At the HSE06-D3(BJ)//r2SCAN+rVV10 level, the reaction O-H* + HfCl4 → O-HfCl3* + HCl at a full inhibitor layer of p-toluidine (bound by toluidine + OH* → C7H8N* + H2O; 4.2 per nm²) on amorphous HfO2 with 6.7 OH per nm² (1.19 nm² cell) (remark: not checked against measurements; an unconfirmed saddle; one patch of a glass that a learned potential made; other bonds change too) shows a transition-state energy (relative to the separated reactants) of 1.07 eV, an activation barrier (from the adsorbed state) of 1.57 eV and a shift of the transition-state energy by the inhibitor (inhibited less uninhibited surface, each at its best site) of 2.83 eV.